{"formula": "WTiMoS6", "sg": "P3m1, No. 156", "case": "neutral molybdenum antisite on the titanium site, 36-site supercell", "xc": "GFN1-xTB (tight binding)", "remark": "doubtful: the average over energy may be far from the value at the Fermi level itself, and can even change the other way", "density of electronic states g(E) within roughly 0.4 eV on either side of the Fermi level [states/eV per atom]": 0.343}
{"formula": "NaCl-type lanthanum monophosphide", "case": "calcium incorporated on the lanthanum sublattice, 1 of 16 replaced", "xc": "AM05", "remark": "doubtful", "density of electronic states g(E) within roughly 0.4 eV on either side of the Fermi level [states/eV per atom]": 0.242}
{"formula": "TiTaAl4", "sg": "Amm2, No. 38", "xc": "AM05", "density of electronic states g(E) within roughly 0.4 eV on either side of the Fermi level [states/eV per atom]": 0.434}
{"formula": "Hf2ZrC2N", "sg": "C2/m, No. 12", "xc": "vdW-DF-C09", "density of electronic states g(E) within roughly 0.4 eV on either side of the Fermi level [states/eV per atom]": 0.209}
{"formula": "Ba3C", "sg": "P63/mcm, No. 193", "xc": "DFT (PBE)", "density of electronic states g(E) within roughly 0.4 eV on either side of the Fermi level [states/eV per atom]": 0.969}
{"formula": "HfTi3Si8", "sg": "C222, No. 21", "case": "magnesium incorporated on the titanium sublattice (site 2 of 2), 1 of 6 replaced", "xc": "DFT-LDA", "density of electronic states g(E) within roughly 0.4 eV on either side of the Fermi level [states/eV per atom]": 0.349}
{"formula": "InGaSb2", "sg": "R3m, No. 160", "xc": "DFT-LDA", "remark": "doubtful", "density of electronic states g(E) within roughly 0.4 eV on either side of the Fermi level [states/eV per atom]": 0.051}
{"formula": "niobium indium carbide MAX phase", "case": "cadmium incorporated on the indium sublattice, 12.5% Cd doping", "xc": "DFT (PBEsol)", "density of electronic states g(E) within roughly 0.4 eV on either side of the Fermi level [states/eV per atom]": 0.423}
{"formula": "Ga3BP3Sb", "sg": "Pmm2", "case": "Si substituting for P (site 3 of 3), 1 in 12", "xc": "PBEsol+D3(BJ)", "density of electronic states g(E) within roughly 0.4 eV on either side of the Fermi level [states/eV per atom]": 0.083}
{"formula": "Mg3CuO4", "sg": "Pm-3m, No. 221", "case": "iron incorporated on the magnesium sublattice, 1 of 12 replaced", "xc": "DFT (PBEsol)", "density of electronic states g(E) within roughly 0.4 eV on either side of the Fermi level [states/eV per atom]": 0.284, "spin polarisation in the vicinity of the Fermi level [%]": -39.88, "largest local spin magnetic moment μ_spin [Bohr magnetons]": 3.820}
{"formula": "MoNbS2Se2", "sg": "P-6m2", "xc": "DFT (PBE)", "density of electronic states g(E) within roughly 0.4 eV on either side of the Fermi level [states/eV per atom]": 0.425}
{"formula": "tantalum(IV) carbide", "sg": "P63mc, No. 186", "case": "nitrogen incorporated on the carbon sublattice (site 1 of 2), 1 of 16 replaced", "xc": "r2SCAN meta-GGA", "density of electronic states g(E) within roughly 0.4 eV on either side of the Fermi level [states/eV per atom]": 0.357}
{"formula": "RbTiPBr2", "sg": "P-6m2", "xc": "r2SCAN meta-GGA", "density of electronic states g(E) within roughly 0.4 eV on either side of the Fermi level [states/eV per atom]": 0.269}
{"formula": "TaTi3Si4", "sg": "Pmmm", "case": "Sn substituting for Si (site 2 of 2), 6.25% Sn", "xc": "LAK", "density of electronic states g(E) within roughly 0.4 eV on either side of the Fermi level [states/eV per atom]": 0.530}
{"formula": "MnPd", "sg": "P4/mmm", "case": "neutral Mn vacancy, 32-atom cell", "xc": "DFT (PBEsol)", "density of electronic states g(E) within roughly 0.4 eV on either side of the Fermi level [states/eV per atom]": 0.573, "spin polarisation in the vicinity of the Fermi level [%]": 1.10, "total magnetization of the cell [Bohr magnetons]": 4.468, "largest local spin magnetic moment μ_spin [Bohr magnetons]": 3.749}
{"formula": "PdNiGeSi", "sg": "Pm", "xc": "DFT (PBE)", "density of electronic states g(E) within roughly 0.4 eV on either side of the Fermi level [states/eV per atom]": 0.292}